Computed values

Q: What does DFT (r2SCAN) give for CaMn2P2 (space group P-3m1) (at 300 K)?
A: The median free path (heat carriers) is 68 nm, the median speed (heat carriers) is 3.2 km/s and the median lifetime (heat carriers) is 20 ps.

Task: estimate the r2SCAN+U result for orthorhombic YCrTiO₅ (space group Pbam, No. 55).
Answer: rms displacement along one axis at 0 K (Y) 0.036 Å, rms displacement along one axis at 0 K (Cr) 0.036 Å, rms displacement along one axis at 0 K (Ti) 0.037 Å and rms displacement along one axis at 0 K (O) 0.055 Å

Task: estimate the r2SCAN+U result for orthorhombic Ba₂Sr₂Fe₄O₁₁ (space group Cmmm, No. 65) (at 300 kelvin).
Answer: frequency below which heat is carried (50%) 60 cm-1 and frequency below which heat is carried (90%) 294 cm-1

Task: estimate the r2SCAN+rVV10 result for monoclinic As₂SeS₂ (space group P2₁/c, No. 14) (at 300 kelvin).
Answer: lattice thermal conductivity 1.5 W/(m K), isotopically pure lattice thermal conductivity 1.5 W/(m K), lattice thermal conductivity in 100 nm grains 1.1 W/(m K), lattice thermal diffusivity 0.93 mm²/s, isochoric heat capacity 1.58 MJ/(m³ K) and heat capacity weighted anharmonic linewidth percent of frequency 1.7